DFT results

## clean Co(0001), surface Co atom (bonded to 9 Co, and to Cl of the adsorbate; level with the adsorbate-free surface's top heavy atom; one of 6 alike) beside reacted GaCl3 (split into ClGa (on Co) and 2 × Cl (on Co)), surface coverage 1.19 nm⁻²
r²SCAN ΔSCF on r²SCAN+rVV10 geometries results
remark: its lab check passed, but had no case like this; its calibration, in a metal, may not carry over; other products may be lower; about the mean of a spin-split line
Co 2p3/2 core-level binding energy relative to EF (calibrated against one experimental peak): 778.27 eV